According to rev-vdW-DF2, an ordered monolayer of the phosphonic acid C4H11O3P (R-PO(OH)2 → RPO3H* + ½ H2, R = butyl) on bare Au(111) surface (3.43 molecules per nm², 1 per cell) (remark: this kind of calculation missed its lab check; such tilts were far too large; without the herringbone reconstruction) has a tilt of the tails from the surface normal of 65 degrees.

According to rev-vdW-DF2, an ordered monolayer of the thiol C6H6S (R-SH → RS* + H*, R = phenyl, H* on a surface anion) on bare (-111) surface of the monoclinic polymorph of HfO₂ (2.29 molecules per nm², 1 per cell) (remark: this kind of calculation missed its lab check; such tilts were far too large) has a tilt of the tails from the surface normal of 59 degrees.

According to rev-vdW-DF2, an ordered monolayer of the alcohol C10H5F17O (R-OH → RO* + H*, R = 1H,1H,2H,2H-perfluorodecyl, H* on a surface anion) on uncoated Cu₂O(111) substrate (3.23 molecules per nm², 1 per cell) (remark: this kind of calculation missed its lab check; such tilts were far too large; a non-stoichiometric surface may be more stable; protons moved, so the layer isn't quite the equation's product; includes a rearrangement of the surface) has a tilt of the tails from the surface normal of 41 degrees.

At the rev-vdW-DF2 level, an ordered monolayer of the silanetriol C12H25F3O3Si (O-H* + R-Si(OH)3 → O-Si(OH)2R* + H2O, R = 12,12,12-trifluorododecyl) on hydroxylated (0001) surface of α-quartz SiO₂ (geminal silanols, 9.7 OH/nm²) (4.87 molecules per nm², 1 per cell) (remark: this kind of calculation missed its lab check; such tilts were far too large; the silanes aren't cross-linked; includes a rearrangement of the surface) shows a tilt of the tails from the surface normal of 33 degrees.

According to rev-vdW-DF2, an ordered monolayer of the phosphonic acid C4H11O3P (R-PO(OH)2 → RPO3H* + H*, R = butyl, H* on a surface anion) on bare anatase TiO₂(101) slab (2.58 molecules per nm², 1 per cell) (remark: this kind of calculation missed its lab check; such tilts were far too large) has a tilt of the tails from the surface normal of 93 degrees.

At the rev-vdW-DF2 level, an ordered monolayer of the carboxylic acid C9H18O2 (R-COOH → RCOO* + ½ H2, R = octyl) on bare Ag(111) surface (4.63 molecules per nm², 1 per cell) (remark: this kind of calculation missed its lab check; such tilts were far too large) shows a tilt of the tails from the surface normal of 38 degrees.

At the rev-vdW-DF2 level, an ordered monolayer of the phosphonic acid C11H25O4P (R-PO(OH)2 → RPO3H* + ½ H2, R = 11-hydroxyundecyl) on bare Mo(110) surface (4.77 molecules per nm², 1 per cell) (remark: this kind of calculation missed its lab check; such tilts were far too large) shows a tilt of the tails from the surface normal of 33 degrees.

According to rev-vdW-DF2, an ordered monolayer of the phosphonic acid C11H25O3P (R-PO(OH)2 → RPO3H* + ½ H2, R = undecyl) on bare Ru(0001) surface (3.97 molecules per nm², 1 per cell) (remark: this kind of calculation missed its lab check; such tilts were far too large) has a tilt of the tails from the surface normal of 46 degrees.

According to rev-vdW-DF2, an ordered monolayer of the thiol C12H23F3S (R-SH → RS* + ½ H2, R = 12,12,12-trifluorododecyl) on bare Cu(100) surface (3.16 molecules per nm², 1 per cell) (remark: this kind of calculation missed its lab check; without the metal adatoms that real thiolates bind; such tilts were far too large) has a tilt of the tails from the surface normal of 55 degrees.

At the rev-vdW-DF2 level, an ordered monolayer of the alcohol C4H10O (R-OH → RO* + H*, R = butyl, H* on a surface anion) on bare α-Al2O3(0001) (2.56 molecules per nm², 1 per cell) (remark: this kind of calculation missed its lab check; such tilts were far too large) shows a tilt of the tails from the surface normal of 102 degrees.

At the rev-vdW-DF2 level, an ordered monolayer of the amine C12H27N (R-NH2 → RNH2*, R = dodecyl) on bare W(110) surface (4.72 molecules per nm², 1 per cell) (remark: this kind of calculation missed its lab check; such tilts were far too large) shows a tilt of the tails from the surface normal of 31 degrees.

At the rev-vdW-DF2 level, an ordered monolayer of the phosphonic acid C6H7O3P (R-PO(OH)2 → RPO3H* + H*, R = phenyl, H* on a surface anion) on bare monoclinic ZrO2(-111) (2.25 molecules per nm², 1 per cell) (remark: this kind of calculation missed its lab check; such tilts were far too large; protons moved, so the layer isn't quite the equation's product) shows a tilt of the tails from the surface normal of 10 degrees.